Calculated properties

r²SCAN on HSE06 geometries gives the chlorine-lithium pair (Cl_O–Li_Ga) in monoclinic Ga₂O₃ (charge +1, spin 1, on the Ga site with 4 O at a mean 1.84 Å and the O site with 3 Ga at a mean 1.91 Å, about Cs symmetry, nucleus: Ga with 6 O at 1.93 to 2.07 Å, 1.99 Å from the atom with the most spin, mean of 2 alike) (remark: the isotropic part lacks core polarization; in a test radical the isotropic part was over 25% off the all-electron value) an isotropic ⁶⁹Ga hyperfine coupling a of -30.1 MHz and an axial ⁶⁹Ga hyperfine coupling b (A∥ = a + 2b) of -0.30 MHz.